Simulation summary

RPA+ on r²SCAN's orbitals gives migration of the Zr vacancy in monoclinic zirconium(IV) oxide (q=-4) (remark: not checked against measurements) a migration barrier (one hop, over the shortest distance, 3.35 Å) of 2.10 eV.

HSE06 gives diffusion of interstitial Cu in zinc-blende gallium monoarsenide (q=+1) a migration barrier (in all three dimensions) of 0.21 eV.

r2SCAN gives diffusion of interstitial Al in α-quartz germanium(IV) oxide (q=+3) a migration barrier (along [0 0 1]) of 0.40 eV and a upper bound on the migration barrier (in all three dimensions) of 1.36 eV.

r2SCAN gives diffusion of interstitial Hf in 4H-carborundum (q=+4) a migration barrier (within the (0 0 1) plane) of 2.25 eV and a upper bound on the migration barrier (in all three dimensions) of 3.56 eV.

r2SCAN gives vacancy-assisted diffusion of substitutional Y on Ga sites in β-gallium sesquioxide (q=-3) (remark: r2SCAN's barrier changed by +0.34 eV from the smaller supercell to the larger, so it may not be converged in the cell's size; In r2SCAN a form with the empty site further from the guest, or the host further rearranged, lies up to 0.2 eV below the lowest compact form) a migration barrier (along [0 1 0]) of 1.85 eV, a top of the highest hop in which the guest moves of 1.32 eV, a upper bound on the migration barrier (within the (1 0 0) plane) of 2.58 eV and a upper bound on the migration barrier (in all three dimensions) of 2.99 eV.

RPA+ on r²SCAN's orbitals predicts that Mn migration by the interstitial mechanism in CdTe (zinc-blende, charge +2, unpaired electrons: 5) (remark: The lowest form's or the saddle's largest moves, in the smaller cell and then in HSE06, add up to over 0.8 Å, so HSE06's value is less sure; this method missed its lab check) has a migration barrier (in all three dimensions) of 0.57 eV.

HSE06 gives diffusion of interstitial O in zinc-blende boron nitride (q=0) a migration barrier (in all three dimensions) of 2.49 eV.

r2SCAN predicts that vacancy-assisted diffusion of substitutional S on O sites in tetragonal strontium titanium trioxide (q=+2) (remark: this method missed its lab check) has a migration barrier (in all three dimensions) of 0.97 eV.

r²SCAN on a learned potential's paths gives diffusion of interstitial Cu in CdCu<sub>2</sub>S<sub>2</sub>Se<sub>2</sub>Si (space group C2) (ion charge: 1, path: the easiest) a migration barrier of 0.27 eV.

r2SCAN predicts that Cu migration by the vacancy mechanism in ZnS (space group F-43m) (zinc-blende, on Zn's site, paired with a vacancy of Zn, charge -3) (remark: The guest and the vacancy have formal charges of one sign, so they may repel, and be kept together only by the definition) has a migration barrier (in all three dimensions) of 1.19 eV and a top of the highest hop in which the guest moves of 1.04 eV.

r²SCAN on a learned potential's paths predicts that migration of the O vacancy in IrO<sub>16</sub>Ru<sub>7</sub> (space group Immm) (path: the easiest) has a migration barrier of 1.72 eV.

RPA+ on r²SCAN's orbitals predicts that diffusion of interstitial F in α-quartz silicon(IV) oxide (q=-1) (remark: this method missed its lab check) has a migration barrier (along [0 0 1]) of 0.27 eV.

r2SCAN predicts that diffusion of interstitial Cu in wurtzite zinc monoxide (q=+1) (remark: this method missed its lab check) has a migration barrier (within the (0 0 1) plane) of 0.47 eV.

r2SCAN predicts that vacancy-assisted diffusion of substitutional N on S sites in bulk 2H-moly disulfide (q=-1, unpaired electrons: 2) (remark: this method missed its lab check) has a migration barrier (within the (0 0 1) plane) of 2.65 eV.

r2SCAN predicts that diffusion of interstitial Mg in orthorhombic yttrium(III) fluoride (q=+2) has a migration barrier (along [0 1 0]) of 1.81 eV and a upper bound on the migration barrier (in all three dimensions) of 2.50 eV.

HSE06 predicts that diffusion of interstitial Li in anatase titanium(IV) oxide (q=+1) has a migration barrier (in all three dimensions) of 0.58 eV.